Crystal  Functional  Remark  Sc–C distance in the transition state, breaking bond [Å]  Magnitude of the imaginary frequency at the transition state in the rigid-slab approximation [cm^-1]  Bader charge on the adsorbate in the transition state (net) [e]  ZPE(TS) − ZPE(reactant state) [eV]
Sc(CH₃CH(CH₂)CH₃)I2(ad) → ScI₂(ad) + CH₃CH(CH₂)CH₃(ad) on Al₃Sc(111) (Al/Sc termination)  rev-vdW-DF2  the saddle is mainly another motion than the bond's breaking  2.60  56  -0.46  -0.04